First-principles data

optB88-vdW//r2SCAN+rVV10 predicts that the reaction O-H* + Ru(PhEt)(Et-chd) → O-Ru(PhEt)(Et-chd·H)* (Ru(PhEt)(Et-chd) = (1-ethyl-1,4-cyclohexadiene)(ethylbenzene)ruthenium) at a full inhibitor layer of butylphosphonic acid (bound by BuPO3H2 + OH* → PC4H10O3* + H2O; 0.7 per nm²) on methylated a-SiO2 slab modeling SiOCH, bearing 2.8 Si-CH3 groups and 1.4 OH groups per nm² (supercell area of 1.45 nm²) (remark: not checked against measurements; one patch of a glass that a learned potential made; the slab may have a lower form) has a transition-state energy referenced to the reactants at infinite separation of 0.55 eV, an activation barrier relative to the adsorbed state of 1.75 eV, an E_TS(inhibited) − E_TS(uninhibited), each at its best site of 0.37 eV and a reaction energy to the adsorbed products, relative to the separated reactants of -0.36 eV.

rev-vdW-DF2//r2SCAN+rVV10 predicts that the reaction MoO2Cl2 → MoO2Cl* + Cl* at a full inhibitor layer of butanethiol (bound by BuSH + OH* → C4H9S* + H2O; 5.2 per nm²) on amorphous InGaZnO4 with 6.9×10¹⁴ OH/cm² (supercell area of 1.16 nm²) (remark: not checked against measurements; an unconfirmed saddle; one patch of a glass that a learned potential made; the slab has a lower form) has a transition-state energy referenced to the reactants at infinite separation of 0.44 eV and an activation barrier relative to the adsorbed state of 0.80 eV.

r2SCAN+rVV10 predicts that the reaction MoO2Cl2 → MoOCl* + O* + Cl* (in which further bonds part too) on pristine Mo(110) (supercell area of 1.12 nm²) (remark: this method missed its lab check on barriers; a higher saddle may lie on the way; a lower path may exist; a structure isn't fully relaxed; other bonds change too) has a transition-state energy referenced to the reactants at infinite separation of -5.16 eV and a largest E_a from a path minimum of 0.11 eV.

ωB97M-V//r2SCAN+rVV10 predicts that the reaction Mo(MeCp)(CO)2(NO) → Mo(MeCp)(CO)(NO)* + CO (Mo(MeCp)(CO)2(NO) = dicarbonyl(methylcyclopentadienyl)(nitrosyl)molybdenum) at a full inhibitor layer of aniline (bound by aniline + OH* → C6H6N* + H2O; 4.5 per nm²), less one molecule per cell, on amorphous Al2O3 with 7.2 OH per nm² (1.11 nm² cell) (remark: not checked against measurements; a higher saddle may lie on the way; from a constrained structure, not a true saddle; one patch of a glass that a learned potential made; the constraint may raise the top; the slab has a lower form; the true top may be higher) has a transition-state energy referenced to the reactants at infinite separation of 2.36 eV, an activation barrier relative to the adsorbed state of 3.07 eV and an E_TS(inhibited) − E_TS(uninhibited), each at its best site of 2.55 eV.

PBE0-D3(BJ) on r2SCAN+rVV10 geometries predicts that the reaction Si-N + HCl → Si-Cl + H-N of one molecule with one Si-N bond in a-SiOCN (11 at.% H, Si40O40N18C10H14 supercell) (lowest identified by screening such bonds) (remark: barely checked against measurements; the glass is a bond-switching model; probably about 0.2 eV too low, to judge by coupled cluster on molecules; the attacked bond doesn't fully break) has an E_TS (vs. free gas + empty glass) of -0.49 eV.

r2SCAN+rVV10 gives the reaction [C2H3O2]* + Hf(OtBu)4 → OtBu* + [C2H3O2]Hf(OtBu)3* (Hf(OtBu)4 = tetrakis(tert-butoxo)hafnium) at a full inhibitor layer of acetic acid (bound by AcOH → C2H3O2* + ½ H2; 7.4 per nm²), less one molecule per cell, on pristine W(110) (supercell area of 1.48 nm²) (remark: not checked against measurements; from a constrained structure, not a true saddle) a transition-state energy referenced to the reactants at infinite separation of 5.98 eV and an activation barrier relative to the adsorbed state of 6.63 eV.

r2SCAN on r2SCAN+rVV10 geometries gives the reaction Si-O + H2 → Si-H + H-O of one molecule with one Si-O bond in a-SiOC (9 at.% C, H-free, Si42C10O64 supercell) (single typical site: bond length 1.61 Å, Si under attack with 4 O neighbors, departing O with 2 Si neighbors and a bond angle of 121°) (remark: barely checked against measurements; the glass is a bond-switching model; probably about 0.2 eV too low, to judge by coupled cluster on molecules; the attacked bond doesn't fully break) an E_TS (vs. free gas + empty glass) of 2.31 eV and a reaction barrier measured from the molecule's most stable state beside the bond of 2.35 eV.

PBE0-D3(BJ) on r2SCAN+rVV10 geometries gives the reaction Si-C + H2O → Si-OH + H-C of one molecule with one Si-C bond in bridged organosilica glass (SiCOH) with 25% CH2 and 75% O bridges (simulated as Si32C16O48H32) (for one representative 1.86 Å Si–C bond, attacked Si coordinated by 2 O and 2 C, leaving C by 2 H and 2 Si, at 108°, 110° and 118° to the breaking bond) (remark: barely checked against measurements; the glass is a bond-switching model; probably about 0.2 eV too low, to judge by coupled cluster on molecules) an E_TS (vs. free gas + empty glass) of 2.06 eV and a reaction barrier measured from the molecule's most stable state beside the bond of 2.56 eV.

r2SCAN+rVV10 predicts that the reaction RuO4 → RuO3* + O* at a full inhibitor layer of ethanethiol (bound by EtSH → C2H5S* + ½ H2; 6.3 per nm²) on pristine Ru(0001) (supercell area of 1.57 nm²) (remark: not checked against measurements; the inhibitors move aside, over an unknown barrier; the top may be a constrained point on the way into the layer) has a transition-state energy referenced to the reactants at infinite separation of -0.44 eV and an E_TS(inhibited) − E_TS(uninhibited), each at its best site of 4.82 eV.

r2SCAN+rVV10 gives the reaction Ru(dmbd)(CO)3 → Ru(dmbd)(CO)2* + CO* (Ru(dmbd)(CO)3 = tricarbonyl(2,3-dimethylbutadiene)ruthenium) at a full inhibitor layer of acetylacetone (enol) (bound by Hacac → C5H7O2* + ½ H2; 2.7 per nm²) on pristine Cu(111) (supercell area of 1.48 nm²) (remark: not checked against measurements; the inhibitors move aside, over an unknown barrier) a transition-state energy referenced to the reactants at infinite separation of 0.21 eV, an activation barrier relative to the adsorbed state of 0.81 eV and a reaction energy to the adsorbed products, relative to the separated reactants of 0.11 eV.

rev-vdW-DF2//r2SCAN+rVV10 predicts that the reaction O-H* + HfCl4 → O-HfCl3* + HCl at a full inhibitor layer of ethanol (bound by EtOH + OH* → C2H5O* + H2O; 4.7 per nm²), less one molecule per cell, on amorphous Ta2O5 with 4.7×10¹⁴ OH/cm² (supercell area of 1.27 nm²) (remark: not checked against measurements; one patch of a glass that a learned potential made; the slab has a lower form) has a transition-state energy referenced to the reactants at infinite separation of -0.76 eV, an activation barrier relative to the adsorbed state of 0.26 eV, an E_TS(inhibited) − E_TS(uninhibited), each at its best site of 0.38 eV, a reaction energy to the adsorbed products, relative to the separated reactants of -1.21 eV and a ΔE_rxn (separated reactants → separated products) of -1.21 eV.

rev-vdW-DF2//r2SCAN+rVV10 predicts that the reaction Ru(EtCp)2 → Ru(EtCp)* + EtCp* (Ru(EtCp)2 = bis(ethylcyclopentadienyl)ruthenium) at a full inhibitor layer of 3-hexyne (bound by hexyne → C6H9* + ½ H2; 3.4 per nm²), less one molecule per cell, on pristine Co(0001) (supercell area of 1.47 nm²) (remark: not checked against measurements; from a constrained structure, not a true saddle) has a transition-state energy referenced to the reactants at infinite separation of 2.20 eV, an activation barrier relative to the adsorbed state of 2.92 eV and an E_TS(inhibited) − E_TS(uninhibited), each at its best site of 2.59 eV.